Relaxed structures from a DFT study of Sb on Al's site at the Al core of the 30° Shockley partial in AlSb (F-43m)

They can include metastable forms and reference structures, such as a clean host or a free molecule. Learned potentials proposed many of the starting structures, and made any amorphous part.

The defect in the perfect supercell (Al287Sb289, charge -2), relaxed in r2SCAN:
576
Lattice="22.7057 -21.4071 0 22.7057 21.4071 0 0 0 17.4789" pbc="T T T"
Al 22.7 -21.406 0
Sb 22.709 -18.728 0
Al 25.231 -17.834 0
Sb 17.663 -15.159 0
Sb 25.236 -15.158 0.001
Al 20.187 -14.269 0
Sb 12.616 -11.592 0
Sb 20.189 -11.594 0
Al 15.139 -10.703 0
Sb 15.136 -8.027 0
Al 10.09 -7.132 -0.001
Al 17.659 -7.137 0
Sb 10.091 -4.457 0
Sb 17.662 -4.462 0
Sb 25.234 -4.46 0
Sb 32.829 -4.384 0.015
Al 5.04 -3.566 0
Al 12.614 -3.566 0
Al 20.187 -3.572 -0.001
Al 27.763 -3.571 -0.001
Sb 5.043 -0.892 0
Sb 12.615 -0.892 0
Sb 20.187 -0.897 -0.001
Sb 27.756 -0.891 0
Sb 35.321 -0.887 0.003
Al 7.566 0.002 0.001
Al 15.139 0.001 -0.001
Al 22.71 -0.001 -0.001
Sb 7.569 2.673 0
Sb 22.709 2.675 -0.001
Sb 30.276 2.683 0
Sb 37.845 2.685 0.002
Al 10.092 3.569 0.002
Al 25.231 3.569 -0.001
Al 32.801 3.572 0
Al 40.367 3.572 -0.001
Sb 25.23 6.246 -0.001
Sb 32.798 6.249 0
Al 12.606 7.118 0.015
Al 20.179 7.138 0
Al 27.752 7.14 -0.001
Al 35.322 7.138 0
Sb 27.753 9.816 -0.001
Al 22.7 10.706 -0.002
Al 30.274 10.708 0
Sb 22.705 13.382 0
Sb 30.274 13.383 -0.001
Al 17.675 14.295 0.003
Al 25.223 14.273 -0.001
Sb 25.224 16.949 -0.001
Sb 30.197 -8.015 0.069
Al 32.686 -7.036 0.092
Sb 12.66 9.775 0.052
Al 15.178 10.66 0.068
Sb 15.235 13.296 0.147
Al 21.442 -17.841 2.184
Sb 21.446 -15.164 2.185
Sb 29.021 -15.155 2.181
Al 16.4 -14.271 2.185
Al 23.97 -14.271 2.183
Sb 16.401 -11.594 2.185
Sb 23.979 -11.596 2.182
Sb 31.537 -11.586 2.17
Al 11.354 -10.701 2.184
Al 18.925 -10.705 2.184
Al 26.51 -10.706 2.171
Sb 11.352 -8.025 2.183
Sb 18.919 -8.029 2.183
Sb 26.433 -8.031 2.208
Sb 34.061 -8.016 2.174
Al 13.873 -7.134 2.183
Al 21.443 -7.14 2.183
Al 28.939 -7.135 2.223
Al 36.588 -7.123 2.194
Sb 6.306 -4.457 2.185
Sb 13.876 -4.46 2.184
Sb 21.448 -4.464 2.183
Sb 29.013 -4.453 2.192
Sb 36.569 -4.447 2.155
Al 8.828 -3.565 2.185
Al 16.4 -3.569 2.184
Al 23.973 -3.571 2.184
Al 39.096 -3.582 2.173
Al 31.539 -3.543 2.185
Sb 1.261 -0.889 2.185
Sb 8.83 -0.891 2.185
Sb 16.4 -0.894 2.183
Sb 23.971 -0.893 2.184
Sb 31.53 -0.868 2.195
Sb 39.099 -0.897 2.179
Al 3.783 0.005 2.185
Al 11.354 0 2.187
Al 18.925 -0.004 2.183
Al 26.496 0 2.183
Al 34.062 0.005 2.179
Al 41.618 -0.005 2.182
Sb 3.788 2.68 2.185
Sb 11.356 2.67 2.186
Sb 18.925 2.669 2.183
Sb 26.493 2.678 2.183
Sb 34.057 2.684 2.188
Sb 41.627 2.674 2.184
Al 6.311 3.577 2.183
Al 13.883 3.557 2.192
Al 21.446 3.568 2.184
Al 29.016 3.572 2.184
Al 36.581 3.571 2.185
Sb 13.884 6.223 2.191
Sb 21.446 6.243 2.183
Sb 29.014 6.249 2.184
Sb 36.582 6.248 2.186
Al 8.843 7.147 2.176
Al 16.416 7.094 2.207
Al 23.967 7.139 2.183
Al 31.537 7.14 2.184
Sb 16.443 9.751 2.227
Sb 23.969 9.815 2.183
Sb 31.538 9.816 2.184
Al 11.356 10.707 2.181
Al 18.933 10.703 2.194
Al 26.489 10.708 2.183
Sb 18.938 13.382 2.186
Sb 26.49 13.384 2.184
Al 21.453 14.27 2.196
Al 29.011 14.275 2.184
Sb 21.439 16.948 2.18
Al 23.958 17.841 2.184
Sb 22.707 -18.731 4.37
Al 25.23 -17.836 4.369
Sb 17.66 -15.165 4.37
Sb 25.233 -15.161 4.369
Al 20.183 -14.274 4.37
Al 27.759 -14.266 4.367
Sb 12.615 -11.592 4.37
Sb 20.187 -11.598 4.369
Sb 27.758 -11.59 4.368
Al 15.139 -10.704 4.37
Al 22.712 -10.707 4.367
Al 30.286 -10.699 4.361
Sb 15.132 -8.028 4.368
Sb 22.681 -8.031 4.379
Sb 30.267 -8.022 4.37
Al 10.092 -7.132 4.369
Al 17.654 -7.138 4.365
Al 25.198 -7.136 4.387
Al 32.8 -7.136 4.36
Sb 10.091 -4.457 4.37
Sb 17.661 -4.464 4.367
Sb 25.228 -4.458 4.373
Sb 32.797 -4.455 4.365
Sb 40.36 -4.462 4.366
Al 5.043 -3.563 4.37
Al 12.615 -3.568 4.37
Al 20.186 -3.574 4.367
Al 27.755 -3.562 4.37
Al 35.327 -3.574 4.354
Sb 5.047 -0.887 4.37
Sb 12.617 -0.895 4.371
Sb 20.188 -0.901 4.365
Sb 27.75 -0.884 4.374
Sb 35.316 -0.893 4.368
Sb 42.885 -0.894 4.368
Al 7.569 0.007 4.369
Al 15.142 -0.007 4.373
Al 22.709 -0.001 4.367
Al 30.273 0.013 4.376
Al 37.841 -0.007 4.365
Sb 7.572 2.682 4.369
Sb 15.144 2.663 4.376
Sb 22.71 2.675 4.367
Sb 30.272 2.689 4.374
Sb 37.841 2.673 4.369
Al 17.671 3.545 4.379
Al 10.097 3.575 4.369
Al 25.231 3.571 4.367
Al 32.798 3.575 4.371
Al 40.364 3.564 4.369
Sb 10.097 6.249 4.367
Sb 17.677 6.212 4.387
Sb 25.232 6.247 4.367
Sb 32.796 6.251 4.371
Al 12.622 7.142 4.366
Al 20.189 7.134 4.372
Al 27.753 7.142 4.367
Al 35.32 7.138 4.37
Sb 12.62 9.818 4.369
Sb 20.2 9.81 4.376
Sb 27.755 9.818 4.366
Al 15.149 10.699 4.366
Al 22.716 10.705 4.375
Al 30.276 10.709 4.368
Sb 15.132 13.377 4.375
Sb 22.72 13.38 4.377
Sb 30.277 13.385 4.368
Al 17.655 14.266 4.364
Al 25.236 14.276 4.374
Sb 25.228 16.952 4.369
Al 20.175 17.834 4.368
Al 22.701 21.406 4.369
Al 21.443 -17.841 6.555
Sb 21.446 -15.164 6.555
Sb 29.019 -15.157 6.555
Al 16.398 -14.274 6.554
Al 23.971 -14.271 6.555
Sb 16.4 -11.597 6.554
Sb 23.971 -11.595 6.555
Sb 31.541 -11.588 6.555
Al 11.354 -10.7 6.554
Al 18.924 -10.707 6.555
Al 26.497 -10.701 6.555
Sb 11.352 -8.025 6.554
Sb 18.901 -8.032 6.554
Sb 26.486 -8.025 6.555
Sb 34.05 -8.022 6.555
Al 13.875 -7.137 6.555
Al 21.418 -7.138 6.555
Al 29.017 -7.136 6.555
Al 36.582 -7.143 6.555
Sb 6.308 -4.454 6.555
Sb 13.877 -4.463 6.554
Sb 21.442 -4.462 6.554
Sb 29.013 -4.457 6.555
Sb 36.574 -4.462 6.554
Al 8.83 -3.562 6.554
Al 16.401 -3.576 6.554
Al 23.966 -3.566 6.555
Al 31.543 -3.571 6.554
Al 39.098 -3.577 6.555
Sb 1.26 -0.89 6.554
Sb 8.832 -0.887 6.554
Sb 16.405 -0.904 6.554
Sb 23.965 -0.889 6.554
Sb 31.535 -0.89 6.554
Sb 39.099 -0.896 6.554
Al 3.782 0.004 6.555
Al 11.356 0.005 6.554
Al 18.931 -0.02 6.555
Al 26.488 0.008 6.555
Al 34.061 -0.003 6.554
Al 41.621 -0.006 6.554
Sb 18.938 2.648 6.555
Sb 3.787 2.68 6.555
Sb 11.357 2.679 6.555
Sb 26.489 2.684 6.554
Sb 34.057 2.677 6.554
Sb 41.626 2.673 6.554
Al 6.311 3.575 6.555
Al 13.881 3.57 6.554
Al 21.452 3.564 6.555
Al 29.011 3.582 6.554
Al 36.581 3.565 6.554
Sb 13.88 6.245 6.554
Sb 21.455 6.239 6.555
Sb 36.581 6.243 6.554
Sb 29.011 6.256 6.554
Al 8.839 7.144 6.555
Al 16.405 7.132 6.554
Al 23.974 7.136 6.555
Al 31.535 7.144 6.554
Sb 16.404 9.808 6.555
Sb 23.983 9.811 6.555
Sb 31.536 9.819 6.554
Al 11.363 10.708 6.555
Al 18.926 10.703 6.555
Al 26.499 10.708 6.554
Sb 18.921 13.38 6.555
Sb 26.503 13.384 6.554
Al 21.442 14.27 6.554
Al 29.02 14.278 6.555
Sb 21.442 16.947 6.554
Al 23.962 17.84 6.554
Sb 22.707 -18.731 8.74
Al 25.229 -17.836 8.74
Sb 17.66 -15.165 8.739
Sb 25.233 -15.161 8.74
Al 20.183 -14.274 8.74
Al 27.759 -14.266 8.743
Sb 12.615 -11.592 8.739
Sb 20.187 -11.598 8.74
Sb 27.758 -11.59 8.741
Al 15.139 -10.704 8.74
Al 22.712 -10.707 8.743
Al 30.286 -10.699 8.749
Sb 15.132 -8.028 8.742
Sb 22.681 -8.031 8.73
Sb 30.267 -8.022 8.739
Al 10.092 -7.132 8.74
Al 17.654 -7.138 8.744
Al 25.198 -7.136 8.722
Al 32.8 -7.136 8.749
Sb 10.091 -4.457 8.739
Sb 17.661 -4.464 8.742
Sb 25.228 -4.458 8.736
Sb 32.797 -4.455 8.743
Sb 40.36 -4.462 8.743
Al 5.043 -3.563 8.74
Al 12.615 -3.568 8.739
Al 20.186 -3.575 8.743
Al 27.755 -3.562 8.739
Sb 5.047 -0.887 8.739
Sb 12.617 -0.895 8.738
Sb 20.188 -0.901 8.744
Sb 27.75 -0.884 8.735
Sb 35.316 -0.892 8.741
Sb 42.885 -0.894 8.741
Al 7.57 0.007 8.74
Al 15.142 -0.007 8.736
Al 22.709 -0.001 8.742
Al 30.273 0.013 8.733
Al 37.841 -0.007 8.744
Sb 7.573 2.682 8.74
Sb 15.144 2.663 8.733
Sb 22.71 2.675 8.742
Sb 30.272 2.689 8.735
Sb 37.841 2.673 8.74
Al 17.671 3.545 8.73
Al 10.097 3.576 8.741
Al 25.232 3.571 8.742
Al 32.798 3.575 8.738
Al 40.364 3.564 8.74
Sb 10.097 6.249 8.742
Sb 17.677 6.213 8.722
Sb 25.232 6.246 8.743
Sb 32.796 6.251 8.738
Al 12.622 7.142 8.743
Al 20.189 7.134 8.737
Al 27.753 7.142 8.742
Al 35.32 7.138 8.739
Sb 12.62 9.818 8.741
Sb 20.199 9.81 8.734
Sb 27.755 9.818 8.743
Al 15.149 10.698 8.744
Al 22.716 10.705 8.735
Al 30.276 10.709 8.741
Sb 15.132 13.377 8.735
Sb 22.72 13.381 8.732
Sb 30.277 13.385 8.741
Al 17.655 14.266 8.745
Al 25.236 14.276 8.735
Sb 25.228 16.952 8.74
Al 20.175 17.834 8.741
Al 22.701 21.406 8.74
Al 35.327 -3.574 8.755
Al 21.443 -17.84 10.925
Sb 21.446 -15.164 10.924
Sb 29.021 -15.155 10.928
Al 16.4 -14.271 10.924
Al 23.97 -14.271 10.926
Sb 16.401 -11.594 10.924
Sb 23.98 -11.596 10.928
Sb 31.537 -11.585 10.94
Al 11.354 -10.701 10.925
Al 18.925 -10.705 10.925
Al 26.51 -10.706 10.939
Sb 11.352 -8.025 10.926
Sb 18.919 -8.03 10.926
Sb 26.433 -8.031 10.901
Sb 34.061 -8.016 10.936
Al 13.873 -7.134 10.926
Al 21.443 -7.14 10.927
Al 28.94 -7.134 10.887
Al 36.588 -7.123 10.916
Sb 6.306 -4.457 10.925
Sb 13.876 -4.46 10.925
Sb 21.448 -4.464 10.926
Sb 29.012 -4.453 10.917
Al 8.828 -3.565 10.924
Al 16.4 -3.569 10.925
Al 23.973 -3.571 10.926
Al 39.096 -3.582 10.936
Al 31.539 -3.543 10.924
Sb 1.261 -0.889 10.925
Sb 8.83 -0.891 10.924
Sb 16.401 -0.894 10.925
Sb 23.971 -0.893 10.926
Sb 31.53 -0.868 10.914
Sb 39.099 -0.897 10.93
Al 3.783 0.005 10.924
Al 11.354 0 10.922
Al 18.925 -0.004 10.926
Al 26.496 0 10.926
Al 34.062 0.005 10.93
Al 41.618 -0.005 10.927
Sb 3.788 2.68 10.925
Sb 11.356 2.671 10.923
Sb 18.925 2.67 10.926
Sb 26.493 2.678 10.926
Sb 34.057 2.684 10.921
Sb 41.627 2.674 10.925
Al 6.311 3.577 10.926
Al 13.883 3.557 10.917
Al 21.446 3.568 10.925
Al 29.016 3.572 10.925
Al 36.581 3.571 10.924
Sb 13.884 6.223 10.918
Sb 21.446 6.243 10.926
Sb 29.014 6.249 10.925
Sb 36.582 6.248 10.923
Al 8.843 7.147 10.933
Al 16.416 7.094 10.902
Al 23.967 7.139 10.926
Al 31.537 7.14 10.925
Sb 16.443 9.751 10.883
Sb 23.969 9.815 10.927
Sb 31.538 9.816 10.925
Al 11.356 10.707 10.928
Al 18.933 10.703 10.915
Al 26.489 10.708 10.926
Sb 18.938 13.382 10.923
Sb 26.49 13.384 10.925
Al 21.453 14.27 10.913
Al 29.011 14.275 10.925
Sb 21.439 16.948 10.929
Al 23.958 17.841 10.925
Sb 36.569 -4.446 10.954
Sb 30.197 -8.015 13.04
Al 32.687 -7.035 13.018
Al 15.178 10.66 13.042
Sb 15.235 13.296 12.961
Al 22.7 -21.405 13.109
Sb 22.709 -18.728 13.109
Al 25.231 -17.834 13.11
Sb 17.663 -15.159 13.109
Sb 25.236 -15.158 13.109
Al 20.187 -14.269 13.11
Al 27.76 -14.258 13.116
Sb 12.616 -11.592 13.109
Sb 20.189 -11.594 13.109
Sb 27.799 -11.582 13.12
Al 15.139 -10.703 13.109
Al 22.716 -10.705 13.111
Sb 15.136 -8.027 13.11
Sb 22.703 -8.029 13.112
Al 10.09 -7.132 13.11
Al 17.659 -7.137 13.109
Al 25.227 -7.138 13.114
Sb 10.091 -4.457 13.109
Sb 17.662 -4.462 13.109
Sb 25.234 -4.46 13.109
Sb 32.829 -4.383 13.094
Sb 40.343 -4.438 13.14
Al 5.04 -3.566 13.109
Al 12.614 -3.566 13.109
Al 20.187 -3.572 13.11
Al 27.763 -3.571 13.11
Sb 5.043 -0.892 13.109
Sb 12.615 -0.892 13.109
Sb 20.187 -0.897 13.11
Sb 27.756 -0.891 13.109
Sb 35.321 -0.886 13.106
Sb 42.888 -0.89 13.111
Al 7.566 0.002 13.108
Al 15.139 0.001 13.11
Al 22.71 -0.001 13.11
Al 30.281 0.004 13.112
Al 37.839 0.006 13.118
Sb 7.568 2.673 13.109
Sb 15.139 2.673 13.111
Sb 22.709 2.675 13.11
Sb 30.276 2.683 13.109
Sb 37.845 2.685 13.107
Al 10.092 3.569 13.107
Al 17.662 3.565 13.111
Al 25.231 3.57 13.11
Al 32.801 3.572 13.109
Al 40.367 3.572 13.11
Sb 10.082 6.232 13.12
Sb 17.66 6.235 13.112
Sb 25.23 6.246 13.11
Sb 32.798 6.249 13.109
Al 12.605 7.118 13.094
Al 20.179 7.138 13.109
Al 27.752 7.14 13.11
Al 35.322 7.138 13.109
Sb 12.66 9.775 13.057
Sb 20.181 9.813 13.112
Sb 27.753 9.816 13.11
Al 22.7 10.706 13.111
Al 30.274 10.708 13.109
Sb 22.705 13.382 13.109
Sb 30.274 13.384 13.11
Al 17.676 14.295 13.107
Al 25.223 14.273 13.11
Sb 25.224 16.949 13.11
Al 20.159 17.838 13.113
Al 30.348 -10.699 13.182
Al 35.397 -3.566 13.22
Al 21.45 -17.829 15.294
Sb 21.453 -15.154 15.294
Sb 29.007 -15.179 15.294
Al 16.401 -14.27 15.294
Al 23.977 -14.264 15.294
Sb 16.402 -11.594 15.294
Sb 23.984 -11.59 15.294
Sb 31.736 -11.594 15.295
Al 11.354 -10.701 15.294
Al 18.926 -10.704 15.294
Al 26.514 -10.701 15.294
Sb 33.156 -8.188 15.294
Sb 36.165 -8.163 15.293
Sb 11.352 -8.025 15.294
Sb 18.918 -8.028 15.294
Sb 26.499 -8.023 15.294
Al 13.875 -7.134 15.294
Al 21.441 -7.139 15.294
Al 29.037 -7.142 15.294
Sb 36.595 -4.67 15.293
Sb 6.305 -4.457 15.294
Sb 13.876 -4.459 15.294
Sb 21.448 -4.462 15.294
Sb 29.021 -4.461 15.294
Al 8.827 -3.564 15.294
Al 16.4 -3.569 15.294
Al 23.974 -3.57 15.294
Al 31.548 -3.568 15.294
Al 38.976 -3.552 15.294
Sb 1.255 -0.895 15.294
Sb 8.83 -0.89 15.294
Sb 16.401 -0.895 15.294
Sb 23.971 -0.893 15.294
Sb 31.541 -0.885 15.294
Sb 39.116 -0.875 15.294
Al 3.775 -0.004 15.294
Al 11.354 0.004 15.294
Al 18.926 -0.004 15.294
Al 26.497 -0.001 15.294
Al 34.071 0.003 15.294
Al 41.625 0.014 15.294
Sb 3.779 2.668 15.294
Sb 11.354 2.676 15.294
Sb 18.925 2.668 15.294
Sb 26.493 2.677 15.294
Sb 34.06 2.683 15.294
Sb 41.637 2.69 15.294
Al 6.3 3.563 15.294
Al 13.876 3.577 15.294
Al 21.446 3.569 15.294
Al 29.016 3.573 15.294
Al 36.583 3.571 15.294
Sb 13.872 6.248 15.294
Sb 21.444 6.244 15.294
Sb 29.014 6.249 15.294
Sb 36.583 6.249 15.294
Al 16.396 7.149 15.294
Al 23.965 7.138 15.294
Al 31.537 7.14 15.294
Al 8.807 7.166 15.294
Sb 16.38 9.818 15.294
Sb 23.968 9.814 15.294
Sb 31.537 9.816 15.294
Al 18.901 10.7 15.294
Al 26.488 10.707 15.294
Al 11.727 10.89 15.294
Sb 18.918 13.378 15.294
Sb 26.49 13.383 15.294
Al 21.433 14.27 15.294
Al 29.01 14.275 15.294
Sb 21.435 16.947 15.294
Al 23.954 17.836 15.294
Al 30.347 -10.699 17.407
Sb 40.343 -4.439 17.448
Al 35.397 -3.567 17.368
Al 27.76 -14.258 17.472
Sb 27.798 -11.582 17.469
Al 22.716 -10.705 17.477
Sb 22.703 -8.029 17.476
Al 25.227 -7.138 17.474
Sb 42.888 -0.89 17.477
Al 30.281 0.004 17.476
Al 37.839 0.006 17.47
Sb 15.139 2.673 17.477
Al 17.662 3.565 17.477
Sb 10.082 6.232 17.469
Sb 17.66 6.235 17.476
Sb 20.181 9.813 17.476
Al 20.159 17.837 17.475
